Relaxed structures from a DFT study of interstitial O near the interface of amorphous Al2O3 on amorphous SiO2

They can include metastable forms and reference structures, such as a clean host or a free molecule. Learned potentials proposed many of the starting structures, and made any amorphous part.

A periodic cell (Al52O149Si35, charge +1, net moment 1 μB), relaxed in r2SCAN:
236
Lattice="11 0 0 0 11 0 0 0 24.3453" pbc="T T T"
O 2.797 6.236 0.15
Al 2.449 8.01 0.062
Al 2.418 3.071 0.247
Si 7.104 7.326 0.233
Al 4.167 0.513 0.433
O 4.156 8.594 0.383
O 1.018 2.03 0.487
Al 5.989 4.574 0.531
Si 8.903 5.13 0.467
O 2.656 10.661 0.527
Al 1.061 0.251 0.77
O 3.868 2.199 0.811
Al 10.48 2.813 0.932
O 6.072 6.418 1.137
O 9.304 1.598 1.159
Al 9.846 7.746 1.246
O 7.681 4.357 1.27
O 8.06 8.226 1.262
O 2.592 4.119 1.699
O 9.599 6.014 1.678
O 1.835 7.803 1.709
O 5.024 10.949 1.891
Al 2.338 5.965 1.964
Al 4.344 9.33 2.05
O 5.399 4.13 2.149
Al 3.954 3.184 2.444
O 10.926 3.597 2.463
O 0.748 10.748 2.483
Al 8.458 1.215 2.577
O 10.471 8.533 2.629
Al 5.421 6.538 2.827
O 5.694 8.366 2.783
Al 7.382 9.05 2.785
O 7.451 10.786 2.752
Al 1.285 9.027 2.889
Al 7.124 4.054 3.041
O 7.056 2.219 3.138
Al 10.268 5.154 3.081
O 3.686 6.345 3.136
Al 5.835 0.839 3.244
O 3.094 9.578 3.252
O 1.208 5.516 3.37
O 4.398 1.957 3.658
Al 1.196 3.619 3.744
O 8.77 4.223 3.807
Al 0.34 0.701 3.897
O 9.665 1.338 3.885
O 6.431 5.593 3.948
O 1.613 1.895 3.997
O 8.265 8.387 4.104
O 2.895 3.924 4.315
O 9.947 6.318 4.31
Al 10.12 8.031 4.361
O 0.932 8.459 4.544
Al 2.905 5.704 4.727
O 5.495 10.757 4.667
Al 3.815 10.176 4.754
Al 3.207 2.211 5.03
Al 9.43 2.517 5.214
O 10.982 3.495 5.24
Al 9.024 5.27 5.413
O 0.231 10.796 5.439
O 2.974 0.446 5.632
O 4.338 5.645 5.742
O 3.486 8.735 5.716
Al 6.142 5.96 5.759
Al 7.823 8.25 5.839
Al 1.794 8.247 6.031
O 7.909 6.43 6.091
O 6.013 7.753 6.122
O 7.936 10.091 6.093
Al 6.444 0.039 6.212
O 8.476 3.688 6.157
O 1.944 6.512 6.167
O 9.766 8.361 6.178
Al 9.638 10.537 6.393
O 6.56 1.692 6.53
Al 1.55 0.09 6.609
O 9.599 1.365 6.569
O 3.521 2.91 6.674
O 10.277 5.538 6.701
Al 10.965 3.987 6.973
O 6.078 4.574 6.961
Al 4.676 8.5 6.972
Al 7.125 3.172 7.136
Al 4.316 4.531 7.226
O 5.559 9.996 7.261
O 1.614 9.474 7.396
O 1.554 4.219 7.617
Al 9.803 6.957 7.63
O 1.256 1.454 7.659
Al 1.843 5.922 7.939
O 10.02 10.6 8.132
Al 2.508 2.789 8.226
Al 10.504 1.382 8.291
O 10.143 3.167 8.338
O 3.589 5.899 8.297
O 0.441 6.995 8.459
O 8.739 8.171 8.513
O 3.964 8.79 8.59
O 8.713 5.741 8.75
O 7.363 3.32 8.932
O 4.251 3.627 8.94
Al 2.381 9.397 9.05
Al 5.677 9.659 9.016
Al 8.898 9.771 9.207
Al 8.981 4.086 9.324
O 7.288 10.442 9.31
Al 7.731 7.041 9.41
O 6.201 7.956 9.608
O 5.031 0.193 9.69
Al 5.828 3.676 9.807
O 1.911 2.752 9.902
O 1.757 5.479 10.035
O 2.39 10.894 9.956
O 10.821 1.092 10.138
Al 3.742 5.363 10.1
Al 0.651 6.899 10.245
O 1.864 8.224 10.335
O 5.62 5.321 10.364
Al 6.651 0.705 10.501
Al 1.56 1.277 10.803
O 9.521 9.924 10.801
O 8.284 1.28 10.893
O 9.788 4.19 10.867
O 5.907 2.446 11.087
O 7.756 6.78 11.139
O 3.986 6.886 11.116
Al 4.012 10.879 11.082
Si 9.644 0.472 11.172
Al 1.505 3.996 11.215
Al 5.845 7.004 11.22
O 10.287 7.303 11.165
O 3.306 4.191 11.634
Si 2.933 8.018 11.627
O 3.705 9.36 11.827
O 5.805 10.955 11.919
O 3.076 1.033 12.03
Si 9.034 7.116 12.144
O 0.937 2.433 12.169
O 7.594 4.014 12.204
Si 9.173 4.33 12.367
O 0.904 5.087 12.472
Si 6.431 3.004 12.58
O 10.19 0.675 12.681
O 2.022 7.46 12.817
O 5.994 7.804 12.782
O 9.252 5.789 13.033
O 8.565 8.292 13.139
Si 3.693 4.059 13.236
Si 10.787 2.056 13.297
O 5.3 3.918 13.29
O 9.742 3.252 13.396
Si 6.086 0.282 13.482
O 6.848 1.731 13.491
Si 1.633 6.036 13.532
Si 3.233 1.141 13.666
Si 7.066 8.449 13.793
O 3.105 2.725 13.968
O 3.046 5.331 14.002
O 6.88 10.054 14.115
O 4.642 0.537 14.159
O 2.111 0.227 14.367
O 0.656 6.393 14.741
O 0.169 1.785 14.835
O 7.022 7.749 15.251
Si 1.083 0.66 15.543
O 0.257 10.419 16.114
Si 0.003 6.527 16.194
O 9.799 5.468 16.445
O 10.408 8.015 16.433
O 1.93 1.325 16.727
Si 6.851 7.858 16.846
Si 10.71 9.385 17.227
O 1.166 6.243 17.267
O 5.4 7.261 17.25
O 7.052 9.442 17.289
O 8.12 1.216 17.562
O 7.819 6.783 17.571
O 1.65 3.697 17.718
Si 8.848 5.561 17.76
O 8.186 4.058 17.947
O 3.131 8.182 17.867
O 9.434 10.002 17.978
Si 7.955 10.609 18.025
Si 1.899 2.161 18.087
Si 1.865 5.2 18.26
O 3.441 5.6 18.285
Si 4.206 7.042 18.281
O 0.728 9.096 18.439
Si 8.042 2.55 18.554
O 3.322 2.007 18.855
Si 2.239 8.99 18.928
O 9.758 6.088 19.008
O 0.794 1.498 19.108
O 2.856 10.457 19.058
O 6.597 2.324 19.294
O 7.325 10.777 19.526
O 9.166 2.441 19.748
O 1.129 5.259 19.713
O 4.685 7.275 19.834
Si 3.393 0.733 19.855
Si 6.394 0.954 20.148
O 4.889 0.45 20.275
Si 10.687 5.744 20.29
O 2.334 8.211 20.354
Si 0.845 1.334 20.736
O 2.395 1.015 21.126
Si 9.749 3.112 21.111
O 9.733 4.695 21.081
Si 3.65 7.568 21.052
O 10.846 0.24 21.37
O 0.301 2.719 21.352
O 0.03 6.805 21.432
O 6.745 1.248 21.682
O 3.321 6.231 21.894
O 4.319 8.648 22.066
O 10.028 8.98 22.155
O 8.875 2.599 22.374
Si 0.072 7.847 22.645
Si 10.171 10.493 22.644
Si 7.902 1.394 22.733
O 8.659 0.026 22.97
O 1.577 8.341 22.986
O 2.528 3.993 23.166
Si 3.418 5.322 23.221
Si 5.043 9.159 23.384
O 5.13 10.736 23.536
O 4.941 4.99 23.588
O 6.445 8.343 23.551
O 6.473 3.055 23.749
O 8.04 6.18 23.886
O 10.956 10.546 24.029
O 10.516 7.351 24.084
O 7.046 1.925 24.18
O 9.988 4.141 24.253

A periodic cell (Al52O149Si35, charge +1, net moment 1 μB), relaxed in r2SCAN:
236
Lattice="11 0 0 0 11 0 0 0 24.3453" pbc="T T T"
O 2.887 6.238 0.149
Al 2.454 8.144 0.118
Al 5.306 0.943 0.238
Al 2.606 2.987 0.164
Si 7.122 7.383 0.204
O 4.277 8.49 0.337
Si 8.912 5.13 0.387
O 1.196 1.957 0.507
Al 6.02 4.753 0.566
Al 1.178 0.127 0.719
O 4.079 2.168 0.674
Al 10.767 2.943 0.813
O 2.522 10.019 0.751
O 9.316 1.815 1.137
O 7.688 4.284 1.119
O 6.09 6.484 1.148
Al 9.822 7.74 1.249
O 9.613 0.481 1.313
O 8.051 8.273 1.255
O 9.548 6 1.639
O 2.685 4.015 1.675
O 1.836 7.694 1.745
O 5.117 0.101 1.811
Al 4.067 9.663 1.759
Al 2.377 5.927 1.935
O 5.471 4.108 2.105
Al 4.079 3.098 2.304
O 10.908 3.531 2.434
O 0.742 10.779 2.459
O 10.489 8.558 2.592
Al 8.432 1.172 2.677
O 5.625 8.48 2.771
Al 1.334 9.019 2.837
Al 7.306 9.056 2.803
Al 5.383 6.712 2.856
O 7.41 10.794 2.859
Al 7.13 4.094 3.003
Al 10.278 5.165 3.023
O 7.077 2.24 3.145
O 1.146 5.441 3.222
O 3.682 6.295 3.17
O 3.095 9.675 3.245
Al 5.837 0.857 3.301
O 4.402 2.014 3.659
O 8.762 4.301 3.726
Al 1.19 3.619 3.754
Al 0.375 0.699 3.903
O 9.693 1.361 3.883
O 6.404 5.652 3.905
O 1.632 1.899 3.985
O 8.274 8.387 4.074
O 10 6.328 4.28
Al 10.144 8.045 4.324
O 2.777 3.972 4.485
O 0.956 8.472 4.509
Al 3.833 10.174 4.746
O 5.489 10.798 4.705
Al 2.968 5.71 4.783
Al 3.201 2.249 5.047
O 10.963 3.472 5.239
Al 9.456 2.458 5.278
Al 9.058 5.264 5.361
O 0.248 10.8 5.44
O 2.988 0.458 5.627
Al 6.176 5.961 5.744
O 3.509 8.728 5.7
O 4.384 5.66 5.787
Al 7.841 8.247 5.812
Al 1.809 8.258 6.005
O 8.47 3.674 6.094
O 7.946 6.424 6.053
O 6.045 7.753 6.12
O 7.948 10.08 6.093
Al 6.461 0.034 6.237
O 1.964 6.523 6.162
O 9.792 8.384 6.153
Al 9.667 10.466 6.411
O 6.596 1.686 6.542
Al 1.575 0.092 6.606
O 9.602 1.312 6.601
O 3.572 2.892 6.712
O 10.29 5.527 6.676
Al 10.992 3.987 6.969
O 6.116 4.579 6.968
Al 4.694 8.492 6.964
Al 7.15 3.174 7.133
Al 4.355 4.526 7.255
O 5.572 9.987 7.273
O 1.633 9.471 7.385
O 1.576 4.213 7.618
Al 9.81 6.933 7.623
O 1.268 1.45 7.662
Al 1.864 5.919 7.935
O 10.049 10.562 8.149
Al 2.529 2.782 8.238
Al 10.519 1.358 8.299
O 10.15 3.155 8.315
O 3.601 5.889 8.312
O 0.449 6.973 8.453
O 8.746 8.154 8.496
O 3.971 8.774 8.581
O 8.725 5.726 8.733
O 7.382 3.312 8.932
O 4.272 3.629 8.968
Al 2.393 9.387 9.048
Al 5.68 9.641 9.024
Al 8.906 9.748 9.214
Al 8.998 4.074 9.319
O 7.294 10.421 9.322
Al 7.736 7.024 9.398
O 6.207 7.937 9.601
O 5.032 0.168 9.709
Al 5.855 3.667 9.823
O 1.926 2.735 9.913
O 1.764 5.461 10.047
O 2.396 10.88 9.966
O 10.823 1.083 10.143
Al 3.753 5.342 10.113
Al 0.664 6.882 10.24
O 1.876 8.207 10.329
O 5.637 5.311 10.376
Al 6.652 0.684 10.516
Al 1.565 1.262 10.818
O 9.53 9.907 10.806
O 8.285 1.261 10.904
O 9.79 4.177 10.865
O 5.913 2.433 11.097
O 7.77 6.768 11.126
O 3.994 6.867 11.125
Al 4.013 10.861 11.107
Si 9.648 0.455 11.177
Al 1.512 3.983 11.229
Al 5.856 6.992 11.218
O 10.298 7.286 11.153
Si 2.934 7.995 11.633
O 3.31 4.179 11.652
O 3.706 9.336 11.839
O 5.8 10.947 11.937
O 3.058 0.992 12.07
Si 9.045 7.106 12.133
O 0.938 2.42 12.176
O 7.593 4.005 12.204
Si 9.174 4.319 12.364
O 0.898 5.064 12.489
Si 6.432 2.996 12.593
O 10.199 0.657 12.683
O 2.012 7.436 12.814
O 6.012 7.804 12.77
O 9.255 5.78 13.026
O 8.582 8.29 13.12
Si 10.785 2.043 13.301
O 5.301 3.912 13.302
Si 3.692 4.052 13.256
O 9.736 3.236 13.39
Si 6.09 0.274 13.499
O 6.85 1.724 13.504
Si 1.617 6.021 13.549
Si 3.231 1.125 13.706
Si 7.086 8.443 13.782
O 3.11 2.715 13.985
O 3.033 5.32 14.019
O 6.896 10.045 14.115
O 4.648 0.523 14.181
O 2.126 0.236 14.46
O 0.151 1.773 14.839
O 0.63 6.385 14.754
O 7.054 7.724 15.228
Si 1.049 0.667 15.596
O 0.228 10.411 16.143
Si 10.941 6.545 16.193
O 10.31 8.026 16.405
O 9.766 5.455 16.464
O 1.812 1.359 16.816
Si 6.846 7.855 16.818
O 5.362 7.323 17.183
O 7.065 9.437 17.247
Si 10.659 9.367 17.24
O 1.102 6.344 17.289
O 8.101 1.215 17.627
O 1.736 3.816 17.629
O 7.758 6.747 17.569
Si 8.798 5.535 17.773
O 3.187 8.389 17.908
O 8.141 4.031 17.985
O 9.41 10.005 18.021
Si 7.921 10.597 18.044
Si 1.868 2.296 18.106
Si 1.838 5.299 18.25
O 3.39 5.757 18.28
Si 4.2 7.17 18.26
O 0.682 9.007 18.427
Si 7.966 2.537 18.626
O 3.282 2.037 18.857
O 9.695 6.063 19.024
Si 2.173 9.027 18.986
O 0.712 1.877 19.186
O 6.505 2.282 19.323
O 2.576 10.548 19.262
O 7.206 10.721 19.506
O 1.084 5.258 19.701
O 4.729 7.324 19.804
Si 3.284 0.821 19.929
O 9.022 2.454 19.883
Si 6.307 0.901 20.172
O 4.777 0.446 20.297
Si 10.645 5.752 20.296
O 2.325 8.129 20.338
Si 0.739 1.448 20.758
Si 3.676 7.538 21.022
O 10.877 0.119 21.062
O 9.735 4.71 21.135
O 2.311 1.261 21.177
Si 9.52 3.146 21.269
O 10.951 6.87 21.393
O 6.706 1.117 21.699
O 10.986 2.558 21.671
O 3.434 6.184 21.872
O 4.312 8.64 22.018
O 9.99 9.044 22.219
O 8.448 2.877 22.466
Si 10.248 10.601 22.472
Si 0.035 7.874 22.644
O 8.86 0.329 22.919
Si 7.723 1.475 22.864
O 1.56 8.254 22.999
O 2.543 4.001 23.152
Si 3.47 5.317 23.227
Si 5.05 9.1 23.341
O 6.504 8.353 23.459
O 5.065 10.671 23.468
O 4.99 4.834 23.575
O 0.252 10.755 23.701
O 8.011 6.191 23.857
O 10.443 7.363 24.068
O 6.869 1.637 24.238
O 10.074 4.19 24.199

A periodic cell (Al52O149Si35, charge +1, net moment 1 μB), relaxed in r2SCAN:
236
Lattice="11 0 0 0 11 0 0 0 24.3453" pbc="T T T"
O 2.891 6.285 0.127
Al 2.459 8.18 0.124
Al 2.534 3.043 0.223
Si 7.118 7.339 0.222
Al 5.18 0.993 0.267
O 4.284 8.517 0.335
Si 8.902 5.079 0.444
O 1.165 1.979 0.567
Al 5.954 4.712 0.632
Al 1.202 0.187 0.814
O 3.972 2.182 0.77
O 2.531 10.047 0.754
Al 10.584 2.772 0.951
O 6.055 6.469 1.147
O 9.382 1.578 1.173
O 7.638 4.303 1.183
Al 9.812 7.72 1.267
O 8.04 8.21 1.287
O 2.654 4.119 1.655
O 9.6 5.975 1.651
O 1.801 7.703 1.731
O 5.15 0.091 1.798
Al 4.1 9.658 1.782
Al 2.383 5.958 1.929
O 5.419 4.091 2.177
Al 3.957 3.194 2.503
O 10.962 3.58 2.481
O 0.717 10.765 2.49
Al 8.502 1.244 2.588
O 10.474 8.546 2.602
O 5.639 8.511 2.751
Al 1.32 9.028 2.845
Al 7.33 9.087 2.796
O 7.501 10.817 2.781
Al 5.4 6.74 2.855
Al 7.117 4.081 3.03
Al 10.298 5.152 3.066
O 3.7 6.346 3.132
O 7.098 2.243 3.156
O 3.103 9.66 3.245
Al 5.893 0.853 3.279
O 1.261 5.469 3.396
O 4.427 1.923 3.672
Al 1.21 3.593 3.779
O 8.761 4.298 3.752
Al 0.349 0.687 3.923
O 9.685 1.344 3.917
O 6.409 5.675 3.904
O 1.63 1.871 4.04
O 8.264 8.397 4.087
O 2.955 3.879 4.259
O 9.995 6.33 4.293
Al 10.133 8.047 4.332
O 0.946 8.477 4.511
Al 2.91 5.686 4.677
Al 3.868 10.152 4.735
O 5.542 10.754 4.676
Al 3.237 2.171 5.039
Al 9.457 2.452 5.283
O 10.986 3.462 5.265
Al 9.037 5.266 5.371
O 0.247 10.787 5.463
O 3.022 0.416 5.651
O 4.328 5.628 5.729
Al 6.136 5.957 5.725
O 3.51 8.713 5.693
Al 7.825 8.238 5.817
Al 1.813 8.245 5.99
O 8.475 3.667 6.115
O 7.92 6.418 6.061
O 1.945 6.507 6.135
O 6.02 7.74 6.121
O 7.949 10.067 6.123
Al 6.465 0.025 6.229
O 9.784 8.364 6.165
Al 9.665 10.466 6.423
O 6.569 1.68 6.545
Al 1.585 0.076 6.61
O 9.597 1.31 6.62
O 3.512 2.909 6.669
O 10.276 5.523 6.68
O 6.081 4.569 6.939
Al 10.964 3.981 6.987
Al 4.681 8.488 6.967
Al 7.129 3.172 7.123
Al 4.317 4.523 7.211
O 5.562 9.983 7.264
O 1.635 9.451 7.383
O 1.551 4.213 7.628
Al 9.809 6.941 7.612
O 1.271 1.433 7.671
Al 1.849 5.923 7.884
Al 2.51 2.781 8.234
O 10.052 10.551 8.161
Al 10.516 1.348 8.303
O 10.142 3.143 8.337
O 3.578 5.883 8.292
O 0.449 6.968 8.443
O 8.751 8.147 8.509
O 3.969 8.77 8.589
O 8.72 5.715 8.732
O 7.358 3.312 8.923
O 4.244 3.61 8.935
Al 2.385 9.379 9.043
Al 5.678 9.636 9.015
Al 8.903 9.742 9.22
Al 8.979 4.064 9.323
O 7.29 10.413 9.321
Al 7.735 7.013 9.389
O 6.205 7.925 9.585
O 5.027 0.164 9.699
Al 5.821 3.653 9.802
O 1.911 2.733 9.915
O 2.39 10.872 9.963
Al 3.723 5.342 10.097
O 1.755 5.455 10.073
O 10.816 1.072 10.153
Al 0.658 6.876 10.225
O 1.862 8.206 10.327
O 5.607 5.296 10.358
Al 6.645 0.679 10.506
Al 1.558 1.256 10.811
O 9.515 9.901 10.817
O 8.276 1.258 10.902
O 9.779 4.166 10.87
O 5.902 2.428 11.087
O 7.758 6.745 11.117
O 3.981 6.867 11.105
O 10.291 7.269 11.145
Al 4.003 10.852 11.092
Si 9.637 0.45 11.184
Al 1.502 3.977 11.235
Al 5.84 6.978 11.189
Si 2.924 7.992 11.624
O 3.302 4.168 11.652
O 3.688 9.335 11.842
O 5.792 10.937 11.925
O 3.061 0.994 12.056
Si 9.035 7.09 12.119
O 0.931 2.406 12.181
O 7.585 3.997 12.21
Si 9.165 4.31 12.368
O 0.892 5.035 12.52
Si 6.423 2.985 12.582
O 10.178 0.655 12.695
O 5.991 7.803 12.734
O 2.009 7.421 12.807
O 9.248 5.774 13.027
O 8.567 8.278 13.102
Si 10.776 2.038 13.303
O 5.295 3.895 13.302
Si 3.687 4.04 13.252
O 9.728 3.232 13.401
Si 6.081 0.261 13.486
O 6.841 1.711 13.494
Si 1.625 6.01 13.55
Si 3.228 1.118 13.69
Si 7.066 8.43 13.747
O 3.104 2.704 13.986
O 3.042 5.312 14.023
O 6.881 10.028 14.105
O 4.641 0.512 14.176
O 2.117 0.222 14.435
O 0.152 1.773 14.845
O 0.658 6.398 14.768
O 7.017 7.682 15.182
Si 1.063 0.667 15.581
Si 10.97 6.552 16.202
O 0.239 10.429 16.167
O 10.348 8.033 16.437
O 9.79 5.462 16.459
O 1.867 1.355 16.784
Si 6.833 7.836 16.768
O 5.356 7.315 17.18
O 7.083 9.426 17.151
O 1.117 6.34 17.311
Si 10.676 9.383 17.261
O 7.755 6.743 17.529
O 8.107 1.216 17.602
O 1.748 3.805 17.643
Si 8.806 5.548 17.751
O 3.171 8.356 17.898
O 8.157 4.038 17.97
O 9.402 10.004 18.024
Si 7.907 10.584 17.973
Si 1.9 2.277 18.081
Si 1.839 5.287 18.272
O 3.393 5.741 18.325
Si 4.204 7.157 18.267
O 0.697 9.071 18.47
Si 7.995 2.54 18.597
O 3.3 2.031 18.865
O 9.688 6.104 19.006
Si 2.201 9.021 18.996
O 0.735 1.814 19.143
O 6.552 2.285 19.34
O 2.688 10.521 19.275
O 7.113 10.677 19.394
O 1.047 5.232 19.706
O 9.07 2.462 19.843
O 4.746 7.346 19.802
Si 3.307 0.828 19.95
Si 6.332 0.881 20.134
Si 10.617 5.767 20.286
O 4.796 0.553 20.417
O 2.343 8.128 20.35
Si 0.758 1.527 20.738
Si 3.705 7.549 21.037
O 9.637 4.758 21.105
O 10.785 0.28 21.15
O 2.296 1.24 21.178
Si 9.559 3.183 21.215
O 10.952 6.862 21.399
O 6.929 0.955 21.619
O 0.073 2.72 21.571
O 3.464 6.191 21.872
O 4.34 8.663 22.021
O 10.048 9.065 22.167
O 8.557 2.787 22.443
Si 10.388 10.562 22.515
Si 0.053 7.853 22.654
Si 7.598 1.597 22.883
O 1.558 8.295 22.995
O 8.771 0.232 23.129
O 2.55 4.011 23.161
Si 3.476 5.324 23.239
Si 5.078 9.119 23.355
O 6.519 8.336 23.475
O 5.123 10.698 23.468
O 4.993 4.831 23.589
O 0.201 10.783 23.823
O 8.035 6.161 23.892
O 6.658 1.847 24.13
O 10.425 7.406 24.063
O 8.426 10.467 24.183
O 10.021 4.093 24.271

A periodic cell (Al52O149Si35, charge -1, net moment 1 μB), relaxed in r2SCAN:
236
Lattice="11 0 0 0 11 0 0 0 24.3453" pbc="T T T"
Al 5.391 1.024 0.108
Al 2.492 2.859 0.137
Al 1.878 8.988 0.07
Si 7.062 7.525 0.288
O 3.863 8.929 0.253
O 0.965 2.05 0.361
Si 8.924 5.344 0.397
O 3.045 6.088 0.357
O 4.141 2.202 0.475
O 10.927 9.496 0.538
Al 6.024 4.923 0.57
O 2.189 10.67 0.647
Al 0.416 0.316 0.781
Al 10.507 2.906 0.849
O 7.678 4.476 1.148
Al 9.971 7.965 1.079
O 9.67 1.383 1.21
O 6.022 6.628 1.222
O 8.11 8.401 1.214
Al 3.658 10.219 1.549
O 5.125 0.213 1.714
O 9.54 6.196 1.66
O 1.838 8.125 1.651
O 2.622 3.587 1.786
Al 2.408 6.468 1.909
O 5.452 4.159 2.048
Al 4.205 2.976 2.146
O 10.868 3.61 2.428
Al 8.558 1.257 2.559
O 0.512 10.921 2.625
O 10.506 8.464 2.668
Al 7.464 9.101 2.831
O 7.52 10.853 2.774
O 1.209 5.596 2.876
Al 1.171 9.261 2.897
O 7.125 2.297 3.002
Al 7.146 4.167 2.957
Al 10.319 5.261 2.959
Al 5.422 6.834 2.951
O 5.863 8.492 3.037
Al 5.946 0.885 3.222
Al 1.517 3.741 3.162
O 3.668 6.559 3.231
O 3.026 9.96 3.165
O 4.44 2.038 3.627
O 8.745 4.471 3.693
O 1.634 2.068 3.948
Al 0.3 0.953 4
O 9.56 1.406 4.015
O 6.335 5.635 3.951
O 8.406 8.405 4.124
O 2.75 4.136 4.435
O 10.234 6.263 4.395
Al 10.2 7.992 4.367
O 0.964 8.619 4.554
Al 3.86 10.335 4.654
O 5.553 10.879 4.668
Al 3.032 5.814 4.771
Al 3.15 2.396 4.975
Al 9.133 5.2 5.35
Al 9.369 2.371 5.48
O 10.85 3.271 5.498
O 0.223 10.956 5.526
O 2.999 0.574 5.609
O 3.567 8.853 5.609
O 4.391 5.755 5.849
Al 6.215 5.961 5.768
Al 7.877 8.233 5.811
O 8.005 6.406 6.027
Al 1.885 8.378 5.973
O 8.343 3.671 6.076
O 1.986 6.637 6.13
O 7.966 10.057 6.134
Al 6.495 0.059 6.215
O 6.107 7.748 6.199
O 9.83 8.355 6.232
Al 9.687 10.433 6.481
Al 1.607 0.192 6.604
O 6.536 1.695 6.622
O 3.511 3.006 6.696
O 9.436 1.236 6.814
O 10.28 5.477 6.77
Al 4.724 8.56 6.886
Al 10.965 3.931 7.076
O 6.082 4.629 7.055
Al 7.083 3.196 7.173
Al 4.318 4.59 7.276
O 5.593 10.031 7.267
O 1.695 9.546 7.364
Al 9.797 6.932 7.618
O 1.264 1.476 7.743
O 1.533 4.265 7.72
Al 1.819 5.982 7.819
O 10.129 10.477 8.226
Al 2.507 2.837 8.263
Al 10.495 1.317 8.363
O 10.118 3.115 8.428
O 3.512 5.901 8.36
O 0.449 6.986 8.476
O 3.994 8.768 8.531
O 8.752 8.124 8.56
O 8.687 5.698 8.782
O 7.336 3.302 8.983
O 4.229 3.642 9.001
Al 2.421 9.396 9.018
Al 5.705 9.626 9.002
Al 8.928 9.717 9.257
O 7.317 10.405 9.343
Al 8.958 4.054 9.372
Al 7.725 7.005 9.434
O 5.049 0.137 9.723
O 6.208 7.938 9.656
Al 5.808 3.662 9.856
O 1.911 2.75 9.958
O 2.417 10.868 9.978
Al 3.691 5.351 10.143
O 10.822 1.037 10.21
O 1.737 5.471 10.226
Al 0.665 6.894 10.249
O 1.882 8.229 10.32
O 5.602 5.302 10.425
Al 6.659 0.659 10.527
Al 1.572 1.254 10.818
O 8.28 1.247 10.948
O 9.751 4.164 10.927
O 9.496 9.879 10.876
O 5.9 2.419 11.134
O 3.99 6.886 11.137
Al 4.013 10.836 11.104
Si 9.634 0.428 11.234
O 7.768 6.756 11.171
Al 5.843 6.981 11.247
O 10.315 7.264 11.217
Al 1.501 3.969 11.3
Si 2.916 7.997 11.634
O 3.309 4.157 11.71
O 3.667 9.343 11.9
O 3.103 1.026 12.038
O 5.806 10.912 11.952
O 0.928 2.368 12.213
Si 9.044 7.086 12.175
O 7.571 3.991 12.293
Si 9.155 4.3 12.425
Si 6.415 2.962 12.632
O 0.891 4.945 12.65
O 10.157 0.636 12.751
O 1.991 7.38 12.787
O 5.996 7.76 12.825
O 9.249 5.764 13.082
O 8.566 8.256 13.183
Si 10.774 2.021 13.337
Si 3.683 4.022 13.305
O 9.72 3.209 13.444
O 5.287 3.857 13.373
Si 6.066 0.236 13.517
O 6.83 1.683 13.539
Si 1.639 5.99 13.588
Si 3.213 1.102 13.674
Si 7.066 8.406 13.835
O 3.082 2.68 14.019
O 3.066 5.312 14.074
O 4.614 0.487 14.187
O 6.86 10.01 14.159
O 2.061 0.165 14.309
O 0.697 6.442 14.797
O 0.163 1.756 14.876
O 7.024 7.712 15.297
Si 1.076 0.598 15.526
O 0.216 10.395 16.131
Si 10.993 6.506 16.228
O 9.786 5.434 16.4
O 10.386 7.985 16.495
O 2.017 1.242 16.651
Si 6.853 7.79 16.898
O 1.121 6.188 17.326
O 5.414 7.162 17.291
Si 10.692 9.367 17.27
O 7.041 9.366 17.37
O 8.116 1.141 17.579
O 1.646 3.633 17.593
O 7.841 6.715 17.597
Si 8.834 5.453 17.721
O 8.137 3.965 17.832
O 3.105 8.02 17.829
Si 1.876 2.101 17.994
O 9.412 9.948 18.043
Si 7.926 10.559 18.1
Si 1.862 5.098 18.237
O 3.444 5.467 18.238
Si 4.197 6.916 18.297
O 0.765 9.107 18.433
Si 7.965 2.499 18.531
O 0.675 1.455 18.892
O 3.231 1.942 18.862
Si 2.281 8.903 18.887
O 3.013 10.332 18.89
O 9.749 5.847 18.997
O 6.474 2.284 19.161
O 7.244 10.788 19.57
O 1.152 5.086 19.701
Si 3.327 0.615 19.797
O 9.009 2.467 19.79
O 4.637 7.134 19.85
Si 6.309 1 20.161
O 4.807 0.487 20.336
Si 10.713 5.599 20.275
O 2.338 8.153 20.32
Si 0.645 1.111 20.494
O 10.527 10.989 20.809
O 2.162 0.706 20.934
Si 3.628 7.509 21.091
Si 9.68 3.004 21.182
O 9.847 4.585 21.183
O 0.004 6.819 21.247
O 0.188 2.426 21.296
O 6.687 1.492 21.623
O 3.332 6.231 22.01
O 4.313 8.686 21.952
O 9.895 8.88 22.179
Si 9.985 10.466 22.263
O 8.841 2.558 22.48
Si 10.972 7.727 22.573
O 8.504 10.973 22.671
Si 7.761 1.4 22.81
O 1.444 8.298 22.912
O 2.597 3.983 23.201
O 0.051 0.018 23.347
Si 4.876 9.239 23.339
O 5.058 10.814 23.293
Si 3.499 5.31 23.351
O 5.078 4.91 23.511
O 6.286 8.472 23.632
O 7.884 6.324 23.881
O 10.383 7.058 23.929
O 6.99 1.637 24.201
O 9.931 4.234 24.233
